{"compound": "monoclinic ZrO2", "space_group": "P2_1/c", "system": "As dopant on a Zr site (AsZr), q = -1", "method": "PBEsol (partly with r2SCAN force constants) + T-matrix", "remark": "not checked against measurements; the defect's scattering is probably a little low; a charged defect's resonance can depend on the cell's size; the host's anharmonic force constants fit less well than usual", "lowest resonance frequency in phonon scattering from the phase shifts, including broad resonances [THz]": 8.2}
{"compound": "MgF2 surface with (110) orientation", "system": "top Mg atom (originally bonded to 5 F) carrying 1 dmae (the surface has 1 F fewer; dmae = 2-dimethylaminoethoxide), surface area of 1.58 nm² per cell", "method": "r2SCAN+rVV10", "Bader partial charge on the magnesium atom [e]": 1.79, "Σq_Bader over the ligands [e]": -0.83, "outward displacement of the Mg atom [angstrom]": 0.23, "minimum Mg-surface bond length [angstrom]": 1.99, "remaining back-bond count of the Mg atom to the surface": 5}
{"compound": "a-HfO2 on a-SiO2", "system": "interstitial O (charge 0; 0.3 Å into the amorphous HfO2 from the interface; nearest its centre are O at 0.0 Å, O at 1.4 Å and Si at 1.7 Å) in a stack", "method": "PBEsol on HSE06 geometries", "remark": "atoms' shifts narrowly missed their lab check; one small model of the interface; a lower structure may be missing", "initial-state O 1s binding energy shift due to the defect, for a single atom 3.0 Å from the defect centre [eV]": 0.04, "initial-state Hf 4f binding energy shift due to the defect, for a single atom 3.1 Å from the defect centre [eV]": -0.30, "defect-induced O 1s XPS binding energy shift in the initial-state approximation for the one atom of the lower-valued of 2 types located 3.2 Å from the center of the defect [eV]": -0.34, "mean defect-induced chemical shift of the oxygen 1s binding energy (initial state, 2 atoms, higher-valued of 2 environments at 3.2 Å from the defect centre) [eV]": -0.02, "defect-induced O 1s XPS binding energy shift in the initial-state approximation for the one atom of the lower-valued of 2 types located 3.3 Å from the center of the defect [eV]": -0.11, "defect-induced ΔE_B(O 1s) (initial state, one atom 3.3 Å from the defect center, higher of 2 distinct values there) [eV]": -0.02}
{"compound": "(101) surface of α-cristobalite SiO2 with 4.9 Q³ silanols/nm²", "system": "band of the torsion of OH bonded to Si (the 3rd highest in wavenumber of 3 such; one mode per cell) at the reacting site after the step O-Mo(NMe2)3* → O-MoH(NMe2)2* + MeN=CH2 (earlier: Mo(NMe2)4 binds at O-H and loses NMe2 as HNMe2), in-plane cell area of 1.6 nm²", "method": "PBEsol", "remark": "not checked against measurements; the product may have lower forms; rough, from few k-points", "IR band intensity per simulation cell (sum over both field directions parallel to the surface) [km/mol]": 68}
{"compound": "non-crystalline SiOₓ of composition x = 1.5 (Si44O66 cell)", "system": "one HF molecule, site of lowest insertion energy in one supercell, nearest atom of the unperturbed glass 2.63 Å from its center, tightest contact H–O 1.70 Å", "method": "r2SCAN+rVV10", "remark": "not checked against measurements; the glass is a bond-switching model", "E_sol (vs. free gas, < 0 if bound) [eV]": -0.59, "zero-point vibrational energy (ZPVE) correction to the solution energy [eV]": 0.07}
{"compound": "InP (111)A (clean, 2x2 reconstruction)", "system": "neutral Sb atom on P's site, A = 1.80 nm² per surface cell", "method": "HSE06-D3(BJ)//r2SCAN+rVV10", "remark": "r2SCAN+rVV10 missed its lab check", "segregation energy from the sixth atomic layer to the second atomic layer (a fourfold site), negative if favourable [eV]": -0.28, "ΔE_seg(6→2, 3-fold site), negative = favourable [eV]": -0.57, "layer-6-to-layer-4 segregation energy, negative values favour segregation [eV]": -0.13}
{"compound": "α-Al2O3", "system": "Ir dopant on an Al site (IrAl), charge +3, spin 3/2, about C3 symmetry, nucleus: Al with 6 O at 1.78 to 2.12 Å, 2.92 Å from the atom with the most spin, mean of 3 alike", "method": "PBEsol on HSE06 geometries", "remark": "the isotropic part lacks core polarization", "²⁷Al Fermi contact coupling A_iso [MHz]": 3.49, "²⁷Al anisotropic hyperfine constant b (A∥ = a + 2b) [MHz]": 0.93}
{"compound": "amorphous In-Ga-Zn-O (In:Ga:Zn = 1:4:1)", "system": "Ga atom (neighbours O at 1.84, 1.88, 1.94 and 1.94 Å; nearest metal Ga at 3.17 Å; 1.95 Å from the defect) at an O vacancy (charge +2; the missing O was bonded to 2 Ga and 2 Zn; nearest metals Ga at 2.0 Å, Zn at 2.4 Å, Ga at 2.8 Å, Zn at 2.9 Å and Zn at 3.3 Å)", "method": "LAK ΔSCF on r2SCAN geometries", "remark": "not checked against measurements; a learned potential made the glass; without the cell's charged background, about 0.2 eV higher per unit of positive charge", "Ga 2p core-level binding energy shift relative to the Ga average in the defect-free film [eV]": 0.80}
{"compound": "originally adsorbate-free amorphous InGaZnO4 following an uptake of 12.0 HBr per nm²", "system": "surface area of 1.16 nm² per cell", "method": "r2SCAN+rVV10", "remark": "a rebuilt layer, which a real surface needn't reach; one patch of a glass that a learned potential made", "number of back bonds broken in the simulation cell": 18}
{"compound": "CO2* → CO* + O* on a RuSi(110) slab (CsCl type, Ru/Si-terminated) with a preadsorbed O coverage of 12.3 nm⁻²", "system": "in-plane cell area 0.97 nm²", "method": "rev-vdW-DF2", "remark": "the layer has a lower arrangement that the search missed; the surface itself rearranges; the layer rearranges into a lower form than its reference; the search may have missed a lower arrangement of the layer; may include a further rebuilding of the surface", "r(O···C) of the scissile bond in the transition structure [angstrom]": 2.04, "magnitude of the TS imaginary frequency with the slab atoms held fixed [cm^-1]": 223, "net Bader charge of the adsorbate at the transition state [e]": -1.24, "ΔE_ZPE‡ for the forward reaction [eV]": -0.06}
{"compound": "oxidative addition Mo(CH2CHCHCH2)2(g) + CH4(g) → MoH(CH2CHCHCH2)2(CH3)(g)", "method": "transition-state theory with Eckart tunneling on PW6B95-D3(BJ)//ωB97X-D3(BJ)", "remark": "the same calculation in ωB97M-V missed its lab check on rates; one step's saddle wasn't found in DFT; needs a change of spin, so may be far slower; another path, which needs no crossing of spins, may set the rate; may be far slower at low pressure", "common logarithm of the limiting high-pressure second-order rate constant in cm³/(molecule·s) at 100 °C via the singlet pathway": -16.9, "common logarithm of the limiting high-pressure second-order rate constant in cm³/(molecule·s) at 200 °C via the singlet pathway": -16.3, "common logarithm of the limiting high-pressure second-order rate constant in cm³/(molecule·s) at 300 °C via the singlet pathway": -15.9, "common logarithm of the limiting high-pressure second-order rate constant in cm³/(molecule·s) at 400 °C via the singlet pathway": -15.6}
{"compound": "Ta_3/ZrN(100) (clean surface)", "system": "most stable configuration found, no reaction with the surface", "method": "r2SCAN+rVV10", "remark": "this method missed its lab check", "energy gain per atom on clustering of isolated adatoms (positive if clustering is favorable) [eV]": 1.23, "ΔE for detaching one adatom to infinite separation on the surface [eV]": 1.67, "excess energy per atom relative to the bulk metal [eV]": 2.26, "cohesive energy per atom of the adsorbed cluster, including its bonding to the surface, vs. free atoms (positive = bound) [eV]": 6.05}
{"compound": "beta-Ga2O3", "space_group": "C2/m", "system": "Zn on Ga's site next to Zn on Ga's site, charge -1, spin 1/2, on the Ga site with 4 O at a mean 1.84 Å and the Ga site with 4 O at a mean 1.84 Å, about Cs symmetry, nucleus: Ga with 4 O at 1.83 to 1.87 Å, 3.55 Å from the atom with the most spin, mean of 2 alike", "method": "HSE06", "remark": "the isotropic part lacks core polarization", "⁶⁹Ga isotropic hyperfine coupling [MHz]": -3.28, "axial hyperfine coupling constant b of ⁶⁹Ga (with A∥ = a + 2b) [MHz]": 0.45}
{"compound": "amorphous In-Ga-Zn-O (In:Ga:Zn = 5:1:3)", "system": "In atom (neighbours O at 2.06, 2.11, 2.20, 2.28 and 2.60 Å; nearest metal In at 3.23 Å; 2.1 Å from the defect) at an O vacancy holding one H (charge 0; as H on metal; the missing O was bonded to 2 In and 2 Zn; nearest metals Zn at 2.0 Å, In at 2.1 Å, In at 2.1 Å, Zn at 3.2 Å and Zn at 3.5 Å)", "method": "HSE06 on r2SCAN geometries", "remark": "not checked against measurements; a learned potential made the glass; it may ionize in a larger cell; this method's Ga and In couplings were 30 to 70% too small in two measured radicals; the isotropic part lacks core polarization; this form is never the stable one in HSE06", "¹¹⁵In hyperfine tensor average (A_xx + A_yy + A_zz)/3 [MHz]": 1200, "¹¹⁵In HFCC (smallest-magnitude principal component) [MHz]": 1166, "¹¹⁵In HFCC (intermediate-magnitude principal component) [MHz]": 1169, "¹¹⁵In hyperfine coupling tensor principal component (largest in magnitude) [MHz]": 1264}
{"compound": "amorphous Ga-Zn oxide (Ga:Zn = 1:2)", "system": "Zn atom (bonded to 4 O; 3.60 Å from the defect) at an O vacancy holding two H (charge 0; as two H on metals; the missing O was bonded to 1 Ga and 3 Zn; nearest metals Ga at 1.8 Å, Zn at 2.1 Å, Zn at 2.2 Å, Zn at 3.1 Å and Zn at 3.2 Å)", "method": "r2SCAN", "remark": "not checked against measurements; a learned potential made the glass; includes a lasting rearrangement of the glass; with the core hole its sign may differ", "initial-state contribution to the Zn 1s binding energy shift from the average over Zn atoms in the defect-free film [eV]": -0.01, "initial-state chemical shift of the Zn 1s XPS binding energy from the same atom's defect-free value [eV]": -0.06}
{"compound": "adsorbate-free MgO(100)", "system": "recoil ejection of Mg from the surface, one trajectory, Mg atom with 5 Mg-O bonds to the surface, 0.04 Å down from the highest atom, given 16.2 eV at 25° from the outward surface normal, random unshadowed azimuth, cell area 1.41 nm², T = 0 K", "method": "r2SCAN molecular dynamics", "restoring force on the magnesium atom at t = 5.62 fs [eV/Å]": 2.78, "restoring force on the magnesium atom at t = 10.74 fs [eV/Å]": 3.93, "restoring force on the magnesium atom at t = 16.34 fs [eV/Å]": 4.75, "restoring force on the magnesium atom at t = 22.65 fs [eV/Å]": 4.03, "restoring force on the magnesium atom at t = 29.8 fs [eV/Å]": 3.01, "restoring force on the magnesium atom at t = 39.22 fs [eV/Å]": 2.41}
{"compound": "one HF molecule on a free-standing h-BN monolayer with a pore of four hexagons fused like pyrene (16 atoms removed), each of the 10 pore-edge atoms saturated by one H", "system": "the relaxed defect's two sides differ, and one is called the upper, in its physisorption well on the way out below", "method": "r2SCAN+rVV10", "height of its centre of mass above the sheet's mid-plane [Å]": -2.46, "centre-of-mass distance from the centre of the defect measured parallel to the sheet [angstrom]": 3.43, "angle between the line from the molecule's F to its H and the normal that points away from the sheet [degrees]": 162, "net molecular charge (Bader) [e]": -0.06, "nearest H–N distance (H in the molecule, N in the sheet) [angstrom]": 1.79, "F–H internuclear separation within the guest molecule [angstrom]": 0.953}
{"compound": "MoO2Cl2 adsorbed on AlN(10-10) carrying a single NH2 on every top-layer Al and a single H on every top-layer N", "system": "undissociated, 1.08 molecules/nm²", "method": "r2SCAN+rVV10", "shortest Mo_ads–N_surf bond distance [angstrom]": 2.22, "shortest donor-H-to-acceptor distance in N-H···O hydrogen bonds from the surface [angstrom]": 2.09, "largest change in Mo-Cl bond length on adsorption [angstrom]": 0.294, "largest change in Mo-O bond length on adsorption [angstrom]": 0.045}
{"compound": "C on Si's site with added H near the interface of SiO2 on 4H-SiC(11-20)", "system": "0.9 Å into the 4H-SiC from interface 1", "method": "HSE06", "remark": "one site in one model; not checked against measurements", "binding energy (positive if bound) relative to interstitial H 6.8 Å into the 4H-SiC, Fermi level at the VBM of 4H-SiC [eV]": 2.47, "binding energy (positive if bound) relative to interstitial H 6.8 Å into the 4H-SiC, Fermi level at mid-gap of 4H-SiC [eV]": 2.47, "hydrogen binding energy (> 0 if bound) relative to the interstitial 6.8 Å within 4H-SiC, E_F at the CBM of 4H-SiC [eV]": 2.57}
{"compound": "the gas-phase oxidative addition CuCp + CH3CH2I → Cu(C2H5)CpI", "method": "transition-state theory with Eckart tunneling on PW6B95-D3(BJ)//ωB97X-D3(BJ)", "remark": "the same calculation in ωB97M-V missed its lab check on rates; overstated, as the saddle lies below the reactants; may be far slower at low pressure; backside and radical paths weren't searched", "log10 of the bimolecular rate constant in cm³/(molecule·s) at 100 °C (high-pressure limit)": -9.6, "log10 of the bimolecular rate constant in cm³/(molecule·s) at 200 °C (high-pressure limit)": -9.9, "log10 of the bimolecular rate constant in cm³/(molecule·s) at 300 °C (high-pressure limit)": -10.4, "log10 of the bimolecular rate constant in cm³/(molecule·s) at 400 °C (high-pressure limit)": -10.9}
{"compound": "unsupported 6-cation-layer Hf0.5Zr0.5O2 (-111) slab cleaved from the monoclinic P21/c phase", "system": "Hf and Zr in alternate planes, with 2 H2O taken up on each face, doped with 1 Ti for Hf per 44 Å² cell, dopants in the middle layers", "method": "one-shot HSE06 on r2SCAN+rVV10 orbitals and geometries", "remark": "not checked against measurements", "solution energy E_sol referenced to rutile-phase TiO2 and monoclinic HfO2 [eV per Ti]": 0.412}
{"compound": "monoclinic ScAl7N8", "space_group": "Cm", "system": "Mn dopant on an Al site (MnAl), ordered alloy, Wyckoff position 2a, coordinated by 4 N at an average distance of 1.91 Å", "method": "DD-RSH-CAM", "remark": "this method missed its lab check on levels", "zero-phonon energy for electron capture at a centre of charge 0 [eV]": 3.89, "lattice reorganization energy λ (e⁻ capture, initial q = 0) [eV]": 1.01, "average phonon energy ⟨ħω⟩ for electron trapping at a defect of charge 0 [meV]": 74, "S (Huang–Rhys, lower bound) for e⁻ capture at q = 0": 13.6, "classical activation energy for non-radiative electron capture by a centre of charge 0 [eV]": 2.06, "peak emission energy E_em for electron capture at charge 0 (if radiative) [eV]": 2.88}
{"compound": "GaN (P63mc) with Sb on 2.78% of the N sites (1.2×10²¹ cm⁻³)", "system": "periodic array of neutral dopants, at the undoped r2SCAN lattice, no spin-orbit coupling", "method": "TASK on r2SCAN geometries", "remark": "not checked against measurements", "ratio of doped to pristine conduction band velocity where E_F would lie with one electron per dopant, corrected for the array's zone folding": 0.98, "conduction-band unfolding weight at the nominal Fermi energy for one electron per impurity [%]": 88, "contribution of antimony orbitals to the conduction band at the hypothetical Fermi surface for one electron per dopant [%]": 0.9, "projection of the pristine host conduction band onto the atom the dopant replaces, at the Fermi energy assuming one electron per dopant [%]": 1.8}
{"compound": "amorphous ternary oxide containing indium and gallium in a mole ratio of 3 to 1", "system": "O atom (bonded to 2 In and 1 Ga at 1.81 to 2.14 Å), quenched, defect-free, sample ID 7", "method": "LAK on r2SCAN geometries", "remark": "such values missed their lab check; a learned potential made the glass", "¹⁷O QCC (C_Q) [MHz]": 4.10}
{"compound": "NH3-assisted hydrolysis of the Ta–O bond in the Ta2O5 cluster model TaO(OH)2-OTaO(OH)2 in aqueous solution", "system": "microsolvated by 3 additional H2O, c(etchant) = 1 mol/L, bond hydrolysis", "method": "ωB97M-V/SMD//B3LYP-D4", "remark": "this method missed its lab check; no saddle was found, so a constrained structure stands in for it; includes the metal's uptake of water; the metal may hold too few waters; forms with a further bridge, which can be much lower, were left out", "transition-state electronic energy for Ta–O bond cleavage relative to separated reactants [kJ/mol]": -134.8}
{"compound": "a 4-atom In cluster on 4H-SiC(0001), with one H on each top Si atom", "system": "lowest form found, unreacted with the surface", "method": "r2SCAN+rVV10", "remark": "this method missed its lab check; a larger cell may hold a lower, longer shape", "energy gain per atom on clustering of isolated adatoms (positive if clustering is favorable) [eV]": 1.12, "ΔE for detaching one adatom to infinite separation on the surface [eV]": 1.98, "cohesive energy per atom of the adsorbed cluster, including its bonding to the surface, vs. free atoms (positive = bound) [eV]": 1.47, "fragmentation energy into adsorbed clusters of 2 and 2 atoms [eV]": 2.00}
{"compound": "amorphous In-Ga-Zn oxide (In:Ga:Zn = 3:2:1)", "system": "O atom (bonded to 3 In and 1 Ga at 1.83 to 2.64 Å), defect-free, quenched sample 3", "method": "r2SCAN with semicore states", "remark": "such values missed their lab check; a learned potential made the glass", "¹⁷O QCC (C_Q) [MHz]": 2.93}
{"compound": "gas-phase dissociative electron attachment e⁻ + SbH2(NHtBu) → SbH2⁻ + NHtBu", "method": "PBE0-D3(BJ)//ωB97X-D3(BJ)", "remark": "not checked against measurements", "thermodynamic threshold (T = 0 K) [eV]": 0.95}
{"compound": "hydroxylated monoclinic HfO2(-111), with 2.3 terminal OH and 2.3 bridging OH per nm²", "system": "gain peak (mostly the C-C stretch of CH bonded to two C and Ru) in the infrared difference spectrum (after less before, reacting groups only, field normal to the surface, 20 cm-1 line width) of the step O-H* + Ru(EtCp)(dmpd) → O-Ru(EtCp)* + Hdmpd (dmpd = 2,4-dimethylpentadienyl), 1.3 nm² cell", "method": "r2SCAN+rVV10", "remark": "such values missed their lab check in r2SCAN+rVV10; the product may have lower forms", "harm. freq. [cm^-1]": 1376}
{"compound": "GaAs", "system": "Si-vacancy pair (SiAs–VAs), N↑ − N↓ equivalent to 0 μB at q = 0 and 1 μB at q = -1", "method": "HISS", "remark": "one charge is never the lowest (negative U); this method missed its lab check", "ε(0/−) − E_v [eV]": 1.35, "E_c − ε(0/−) [eV]": 0.36}
{"compound": "rutile GeO2", "space_group": "P42/mnm", "system": "Y on Ge's site, charge 0, spin 1/2, about Cs symmetry, nucleus: O with 2 Ge at 1.93 to 1.96 Å and 1 Y at 2.30 Å, with the most spin", "method": "PBEsol on HSE06 geometries", "Fermi contact hyperfine coupling a_iso of ¹⁷O [MHz]": -14.3, "anisotropic ¹⁷O hyperfine coupling constant b (A∥ = a + 2b) [MHz]": -52.0, "nuclear quadrupole coupling constant of ¹⁷O [MHz]": -1.71, "Voronoi spin population of the atom [electrons]": 0.349}
{"compound": "the gas-phase oxygen transfer Ir(CH2CHCH2)(CO)3 + N2O → IrO(CH2CHCH2)(CO)3 + N2", "method": "PBE0-D3(BJ)//ωB97X-D3(BJ)", "remark": "the same calculation in ωB97M-V missed its lab check on activation energies; a far lower saddle may exist", "TS enthalpy at 298 K relative to separated reactants (singlet pathway, step 2 of 2) [kJ/mol]": 27.2}